When K1 S3 Y2 (space group P-3m1, No. 164) is calculated with r2SCAN+rVV10, the width of the clear window above the lowest plasmon is 0.04 eV, the width of the hyperbolic range of photon energy is 1.03 eV, the chroma C* is 28, the lightness L* is 53, the redness a* is 5 and the yellowness b* is 27. We ran GGA-PBEsol on As1 Na1 O4 Zn1 (space group I-4, No. 82) and found that its computed least direct gap is 3.25 eV. When perovskite YGaO3 (space group Pnma, No. 62) is calculated with r²SCAN (remark: without LO-TO splitting), the highest zone-center phonon frequency is 676 cm-1. When Tl5Se2I (space group I4/mcm) (start: r²SCAN) is calculated with G0W0 from r2SCAN, the least direct gap by G0W0 from r2SCAN is 1.29 eV and the excess of the least direct gap over the band gap by G0W0 from r2SCAN is 0.00 eV. When Au1 Li5 N2 (space group P-3m1, No. 164) is calculated with r²SCAN, the net magnetic moment is 0.00 μB/atom. When As2 O1 Sr4 (space group I4/mmm, No. 139) is calculated with HSE, the formation energy is -1.72 eV/atom. When Cl6 Cs2 Cu1 In1 (space group R3m, No. 160) is calculated with rev-vdW-DF2, the volume is 28.7 Å³/atom. We ran r2SCAN+rVV10, for the best-conducting or the mean polarisation on H1 Sc1 Si1 (space group Cmcm, No. 63) and found that its energy of the lowest plasmon for the best-conducting or the mean polarisation is 16.83 eV.